rhombohedral PtHfS₂ (space group R3̄m, #166) by PBEsol -> mean density of states in a window of roughly ±0.2 eV centred on EF 0.625 states/eV per atom, average band velocity magnitude at EF 4.015 10⁵ m/s, direction-averaged Drude plasma frequency 4.369 eV, in-plane Drude plasma frequency 3.989 eV, ωp ∥ c 5.043 eV, mean ρ0 × λ over crystal directions 13.13 10⁻¹⁶ Ω m²
monoclinic Al₃Mo₂ (space group C2/m, #12) by optB86b-vdW -> mean density of states in a window of roughly ±0.2 eV centred on EF 0.658 states/eV per atom
trigonal SnInSb (space group P3m1, #156), +1.5% uniaxial strain along [0001], other dimensions held by WC -> mean density of states in a window of roughly ±0.2 eV centred on EF 0.403 states/eV per atom, average band velocity magnitude at EF 8.509 10⁵ m/s
HfMoSn (space group I4mm) by PBEsol -> elastic constant C44 90.40 GPa, νH 0.275, longitudinal sound velocity vl (polycrystalline) 4.836 km s⁻¹, polycrystalline shear wave velocity 2.696 km s⁻¹, Debye temperature from elastic wave velocities 336.2 K
La2YTl3Se6 (space group C2/m) by SevenNet-l3i5 (machine-learned potential) -> atomic volume 31.8 Å^3/atom
rock-salt YN (space group Fm3̄m, #225), +1.5% uniaxial strain along [001] by HSE06 -> computed bandgap energy 1.06 eV [experimental value: unstrained YN (Fm-3m): band gap 1.5 eV]
tetragonal LiO (space group P4₂/mnm, #136), at 20 GPa by HSE06 -> relative volume variation -25.88 %
tetragonal CuPt₂NiCo₂ (space group I4/mmm, #139) by r2SCAN -> mean density of states in a window of roughly ±0.4 eV centred on EF 0.761 states/eV per atom, spin polarisation near the Fermi level -60.15 %, highest Gamma-point phonon wavenumber of the calculated cell 263.1 cm⁻¹, maximum local spin moment 2.136 μ_B, ΔH_mix relative to Co₂Pt₃Cu (P4/mmm) and Co₂Ni₃Cu (P4/mmm) -0.585 meV atom⁻¹
tetragonal SrNa₂SiO₄ (space group I4̄2m, #121) by AM05 -> computed bandgap energy 3.90 eV
cubic PdTiGe (space group F4̄3m, #216) by r2SCAN (remark: doubtful) -> orientationally averaged electronic relative permittivity εr,∞ 20.07, polarization-averaged long-wavelength refractive index 4.480
monoclinic WNb₅ (space group C2/m, #12) by PBEsol -> atomic volume 17.1 Å^3/atom
WRuCu2 (space group Cmcm) by PBEsol -> mean density of states in a window of roughly ±0.2 eV centred on EF 0.651 states/eV per atom
trigonal Al₃N₂P (space group P3m1, #156) by r2SCAN (remark: without LO-TO splitting) -> highest phonon wavenumber at q = 0 (without LO–TO splitting) 786 cm⁻¹
Y3Cu2PdIn3 (space group P-62m) by r2SCAN+D3(BJ) -> enthalpy of formation -0.64 eV atom⁻¹
tetragonal GaZn₂CaSi (space group I4̄m2, #119), on the lattice of CaZn2AlSi by HSE06 -> mean density of states in a window of roughly ±0.2 eV centred on EF 0.157 states/eV per atom
tetragonal Al₂GaN₃ (space group I4/mmm, #139) by r2SCAN -> lattice constant a 2.900 angstrom, unit-cell edge length c 12.32 angstrom, crystallographic density Dx 5.309 g/cm³, average nearest-neighbor distance 2.021 angstrom, minimum distance from Al to its nearest neighbors 2.006 angstrom, longest Al bond length in the first coordination shell 2.066 angstrom